Co₂Ca₃O₅ in P2/m by r2SCAN+U → formation energy from the elements -2.39 eV atom⁻¹
VTa₂N₅ in P2₁/c by r²SCAN → formation energy from the elements -1.07 eV atom⁻¹
CoFe₂Mn₂ in I4/mmm by r²SCAN → formation energy from the elements -0.06 eV atom⁻¹
MoSrAs₂ in I4̄2d by r2SCAN+rVV10 → formation energy from the elements -0.38 eV atom⁻¹